AgCu in R-3m by vdW-DF-cx -> energy of formation 0.14 eV per atom
cadmium iodide, 2D slab by HSE06 hybrid DFT -> computed widest gap near the Fermi level 3.500 eV, computed gap between filled and empty levels 3.500 eV
ZrNb2Mo2(001) slab in Cmcm, slab thickness = 7.0 Å by DFT (PBEsol) -> work function 4.66 eV
PdNb2Te6, Sn replacing Nb (SnNb) in a sheet, 1 out of 6 by r2SCAN meta-GGA -> substitution energy 2.53 eV